Cu4GeSe8SnZn2 [C2] was studied in vdW-DF2, where its volume equals 25.7 Å³/atom.